Simulation summary

Calculations on gaseous Ti(OEt) (name: ethoxotitanium) with B2GP-PLYP-D3(BJ)//ωB97X-D3(BJ) (remark: not checked against measurements) yield a vertical electron detachment energy of the anion of 0.77 eV.

With ωB97M-V//ωB97X-D3(BJ), we obtain for gaseous WOBr2 (name: dibromooxotungsten) (remark: not checked against measurements) a vertical electron detachment energy of the anion of 2.14 eV.